With rVV10, we obtain for an isolated sheet of HgTeCl (space group P-1) (thickness of 4 layers) an ionization potential of 5.5 eV.
Calculations on an isolated sheet of VTeI (space group P2_1/m) (thickness 1 layer) with rSCAN yield an ionization potential of 5.4 eV.
With HISS, we obtain for an isolated sheet of H3CdSI3 (space group P1) (thickness of 2 layers) (remark: doubtful) an ionization potential of 6.1 eV.
Calculations on the CsNaHgTe2(1 0 0) surface (space group I-4m2) (11.9 Å thick layer) with GGA-PBEsol yield an ionization potential of 4.2 eV.
Calculations on the Na2PdH6(1 1 1) surface (space group Fm-3m) (16.7 Å thick layer) with r²SCAN+rVV10 yield an ionization potential of 5.9 eV.
With r2SCAN meta-GGA, we obtain for the MgCu2SiS2Se2(1 1 0) surface (space group Fmm2) (11.0 Å thick layer) an ionization potential of 5.6 eV.
With rev-vdW-DF2, we obtain for an isolated sheet of GaTeSiAs (space group P3m1) (thickness of 4 layers) (remark: doubtful) an ionization potential of 5.1 eV.
With HSE06 hybrid DFT, we obtain for the Mg2AgInS4(0 1 0) surface (space group Cm) (6.1 Å thick layer) an ionization potential of 6.0 eV.
Calculations on the ordered MgSn0.5Si0.5As2(1 0 0) surface (space group I-4) (9.0 Å thick layer) with r2SCAN meta-GGA yield an ionization potential of 5.0 eV.
Calculations on the CuGaOS(1 1 0) surface (space group P2_1/c) (8.9 Å thick layer) with HSE06 hybrid DFT yield an ionization potential of 6.0 eV.
With rMS-RPBEl, we obtain for a neutral Hf-on-Ti antisite in a sheet of Hf2TiSe6 (36-atom cell) an ionization potential of 5.4 eV.
Calculations on the (100) surface of FeSeO4 (space group Pmn21) (11.9 Å film) with EV93 (remark: not the ground state) yield an ionization potential of 5.1 eV.